Computed values

When the reaction O-H* + Ge2H6 → O-GeH3* + GeH4 (first ligand exchange; GeH3 = germyl) on OH-terminated α-cristobalite SiO₂(101) with 4.9 OH nm⁻² as single silanols (1.63 nm² supercell) is calculated with r2SCAN+rVV10 (remark: this method missed its lab check on barriers), the E_act (adsorbed reactants → TS) is 1.94 eV, the energy of the activated complex with the isolated reactants taken as zero is 1.57 eV, the reverse barrier height measured from the adsorbed product state is 1.78 eV and the overall activation energy (maximum energy increase from any state to any later state, including desorption) is 1.94 eV.

When the etch step (*Ge)SiI3 + HF(g) → *GeH + SiI3F(g) (HF breaking the last Si-Ge back bond) on H/Ge(111) at a coverage of one H on every top-layer Ge atom (1.25 nm² surface cell) is calculated with r2SCAN+rVV10 (remark: this method missed its lab check on barriers; a lower path may exist), the E_act (adsorbed reactants → TS) is 1.89 eV, the transition-state energy minus the sum of the isolated reactant energies is 1.64 eV and the activation energy of the reverse reaction starting from the adsorbed products is 2.64 eV.